Task: estimate the GGA-PBEsol result for tetragonal LaSi2TaO8 (space group I-4m2, #119).
Answer: heat of formation -2.9 eV per atom

Q: What does GGA-PBEsol give for YFeNiPt3 (space group P-6m2) (remark: doubtful: the cell and its end members may not have kept one structure)?
A: The ΔH_mix relative to YFeNi4 (P-6m2) and YFePt4 (P-6m2) is -73.42 meV per atom.

Q: What does GGA-PBEsol give for a neutral Va(N) center (next to 6 Sc) in trigonal Sc2YN3 (space group P-3m1, #164) (24 atoms per supercell, pure elements as reference)?
A: The energy of formation is 3.6 eV.

Task: estimate the HSE06@PBE result for a neutral Sr vacancy in Sr2NCl (space group R-3m) (under +1% of biaxial strain in the (0001) plane, 28-atom cell).
Answer: calculated widest gap in the density of states around E_F 1.984 eV, calculated energy separation between the highest filled and lowest empty states 0.842 eV, total magnetic moment per cell 2 Bohr magnetons and largest atomic spin magnetic moment 0.185 Bohr magnetons

Q: What does GGA-PBE give for a 2D form of tantalum disulfide?
A: The workfunction is 5.9 eV.

Task: estimate the r²SCAN result for a Cr(Ti) center (site 2 of 4) in monoclinic Ti6CN5 (space group P2/m, #10) (1 out of 12).
Answer: average DOS within approximately ±0.4 eV of the Fermi level 0.377 states/eV per atom, spin polarization P close to the Fermi level -1.86 %, total magnetic moment per cell 1.743 Bohr magnetons and largest atomic spin magnetic moment 2.188 Bohr magnetons

Task: estimate the GGA-PBE result for the (110) surface of MnPtSb (space group F-43m) (6.5 Å film) (remark: doubtful: it includes the strain energy of another functional's geometry).
Answer: specific surface energy 1.0 J/m²

Task: estimate the GGA-PBEsol result for trigonal TiHf2N3 (space group P-3m1, #164).
Answer: average DOS within approximately ±0.4 eV of the Fermi level 0.331 states/eV per atom

Task: estimate the AM05 result for the (100) surface plane of orthorhombic ordered Ba0.5Ca0.5ZrO3 (space group Imm2, #44) (5.8-Å-thick slab).
Answer: calculated minimum direct energy gap 3.965 eV

Task: estimate the vdW-DF-C09 result for a 2D form of CdI2-type titanium ditelluride (thickness of 2 layers).
Answer: average DOS within approximately ±0.2 eV of the Fermi level 0.452 states/eV per atom

Q: What does r²SCAN give for hcp yttrium (space group P6_3/mmc, #194)?
A: The average DOS within approximately ±0.2 eV of the Fermi level is 1.810 states/eV per atom and the mean carrier speed at the Fermi energy is 2.829 10⁵ m/s.

Q: What does r²SCAN give for the (010) surface plane of monoclinic ordered NbAs1.5P0.5 (space group Cm, #8) (10.0-Å-thick slab)?
A: The calculated energy band gap is 0.0 eV.